Compound; System; Method; Remark; QCC C_Q for Zn-67 [MHz]; η_Q
InGaZnO4 in a low-density amorphous state at 4.75 g/cm³; "Zn atom (bonded to 4 O; 2.81 Å from the defect) at an O vacancy holding two H (charge 0; as two H on metals; the missing O was bonded to 1 Ga and 2 Zn; nearest metals Ga at 1.8 Å, Zn at 2.0 Å, Zn at 2.8 Å, In at 2.9 Å and Ga at 3.7 Å)"; r²SCAN; "such values missed their lab check; a learned potential made the glass"; 26.7; 0.73